Computed values

crystal & system & functional & remark & infrared intensity lost (per cell, as that of one line of the same height) [km/mol] \\
\hline
OH-terminated amorphous SiO2 (4.1 OH nm⁻²) & loss peak (mostly the O-H stretch of hydrogen-bonded OH bonded to Si) in the infrared difference spectrum (after less before, reacting groups only, field normal to the surface, 20 cm-1 line width) of the step O-H* + O-MoOCl3* → (O)2MoOCl2* + HCl (earlier: MoOCl4 binds at O-H and loses Cl as HCl), in-plane cell area of 1.5 nm² & r2SCAN+rVV10 & not checked against measurements; one small patch, and a learned potential made the glass; the product may have lower forms & 140 \\